First-principles data

r²SCAN on a learned potential's paths run on MnSc₃S₆ in #146, diffusion of interstitial sulfur, path: the easiest that leads in all three directions finished: E_m (3D) = 0.60 eV
r²SCAN on a learned potential's paths run on ordered Zr₀.₅Ti₀.₅N in #123, nitrogen diffusion via vacancies, path: the easiest that leads in all three directions finished: E_m (3D) = 3.45 eV
r²SCAN on a learned potential's paths run on V₅S₈ (pentavanadium octasulfide) in #12, sulfur diffusion via vacancies, ion charge: -2, path: the easiest that leads in all three directions finished: E_m (3D) = 2.13 eV
r²SCAN on a learned potential's paths run on SrZn₂ in #74, diffusion of interstitial zinc, path: the easiest that leads in all three directions finished: E_m (3D) = 0.31 eV